Computed values

baddeleyite-type hafnia, Mg-Si pair (Mg_Hf–Si_Hf) by PBE0 (remark: the host may rearrange around Mg_Hf–Si_Hf(0)) → pairing energy ((Mg_Hf-Si_Hf)^0 formed from Mg_Hf^0 + Si_Hf^0, positive = bound) 1.21 eV
wurtzite GaN in P63mc, F on N's site next to O on N's site by DFT-HSE06 → pairing energy (Fermi energy at the valence band edge, positive = bound) -0.88 eV, pairing energy (Fermi energy at mid-gap, positive = bound) -0.88 eV, pairing energy (Fermi energy at the conduction band edge, positive = bound) 0.41 eV, pairing energy (neutral pair from neutral constituents, positive = bound) 0.41 eV